Simulation summary

When the band of the Ge-Cl stretch of Cl bonded to Ge (one mode per cell) at the reacting site after the step SiHCl3(g) → SiHCl2* + Cl* (at two bonded surface atoms (bare Ge and bare Ge)) on (110)-oriented silicon with hydrogen surface termination outside the reaction site (1.3 nm² cell) is calculated with r2SCAN+rVV10 (remark: the product may have lower forms), the average interatomic distance in the bonds that stretch is 2.203 angstrom and the bond-projected interatomic force constant in Cartesian coordinates is 10.6 eV/Å².
When the V_Ti–Br complex in titanium aluminide [P4/mmm] (Br next to 4 Ti and 8 Al) is calculated with r2SCAN (remark: run without spin, though r2SCAN would give the crystal moments), the d_min(Br-Ti) is 2.65 angstrom, the d_min(Br-Al) is 2.97 angstrom and the d(Br–V_Ti) with the vacancy at the nearest ideal Ti site is 0.00 angstrom.